DFT results

| Crystal | Symmetry | Theory | Result |
|---|---|---|---|
| Mg6Ga2Al | C2/m, monoclinic | r2SCAN | resistivity times mean free path along worst axis 11.4 ×10⁻¹⁶ Ω m² |
| C6H4BrHgNO2 | C2/c | r2SCAN+rVV10 | nearest neighbours (H–C) 1.08 Å; nearest neighbours (C–O) 1.25 Å; nearest neighbours (N–C) 1.34 Å; nearest neighbours (C–C) 1.38 Å; nearest neighbours (N–Hg) 2.26 Å; nearest neighbours (Hg–Br) 2.65 Å |
| Ti2NiAl3 | P63/mmc, hexagonal | r2SCAN | reflectance (450 nm) 49 %; reflectance (550 nm) 54 %; reflectance (633 nm) 56 %; reflectance (650 nm) 57 % |
| LuFe6Ge6 | P6/mmm, hexagonal | r2SCAN | volume 14 Å³ per atom |
| zinc-blende beryllium selenide | - | r2SCAN | elastic constant (C11) 135 GPa; elastic constant (C12) 52.1 GPa; elastic constant (C44) 70.6 GPa |
| CoIn3 | Pnma | r2SCAN | mean Bader basin volume (Co) 15.5 Å³; mean Bader basin volume (In) 21.2 Å³ |
| YScAu | Pnma | r2SCAN | interband ε2 (0.5 eV) 37; interband ε2 (0.75 eV) 27; interband ε2 (1 eV) 27; interband ε2 (1.25 eV) 25; interband ε2 (1.5 eV) 25; interband ε2 (2 eV) 15 |
| Hf2Pt9Sb | P4/mmm, tetragonal | r2SCAN | reflectance (450 nm) 58 %; reflectance (550 nm) 56 %; reflectance (633 nm) 56 %; reflectance (650 nm) 56 % |
| MnRhSnO6 | P42nm | r2SCAN+U | field gradient Vzz (Mn) 1.84 ×10²¹ V/m²; field gradient's asymmetry (Mn) 0.84; quadrupole coupling size (Mn) 14.7 MHz; highest NQR line (Mn) 3.99 MHz; field gradient Vzz (Rh) -14.7 ×10²¹ V/m²; field gradient's asymmetry (Rh) 0.34 |
| AgCN4H4 | P-1, triclinic | r2SCAN+rVV10 | elastic constant (C24) -1.3 GPa; elastic constant (C25) -2.4 GPa; elastic constant (C26) 2.8 GPa; elastic constant (C34) 1.2 GPa; elastic constant (C35) 0.6 GPa; elastic constant (C36) -0.4 GPa |
| C4H10O2SSn | Pnma | r2SCAN+rVV10 | gap slope with pressure 102 meV/GPa; computed gap slope with log volume -1.21 eV; computed least direct gap slope with log volume -1.21 eV; hydrostatic bulk modulus 11.9 GPa |
| Ti6ZnBi | P-6m2, hexagonal | r2SCAN | field gradient Vzz (Zn) 0.98 ×10²¹ V/m²; field gradient's asymmetry (Zn) 0.00; quadrupole coupling size (Zn) 2.90 MHz; highest NQR line (Zn) 0.870 MHz; field gradient Vzz (Bi) 4.74 ×10²¹ V/m²; field gradient's asymmetry (Bi) 0.00 |
| SrCa2F7 | C2/m, monoclinic | r2SCAN | electrons per atom (filled shells, F 2p) 5.7; band centre from the valence band top (filled shells, F 2p) -1.29 eV |
| lanthanum fluorocarbonate | P-62m, hexagonal | r2SCAN shifted to the HSE06 gap | refractive index at long wavelengths 1.70; electronic permittivity 2.88; refractive index at 589 nm 1.71; birefringence at long wavelengths 0.083; birefringence at 589 nm 0.087; Abbe number 69 |
| Y2Sc2Sn2C | I4/mmm, tetragonal | r2SCAN | wavelength (dip in reflectance) 410 nm; reflectance (dip in reflectance) 36 % |
| Ti3PtC | R-3c, rhombohedral | r2SCAN | mean Bader charge (Ti) 1.56 e; mean Bader charge (Pt) -2.51 e; mean Bader charge (C) -2.16 e |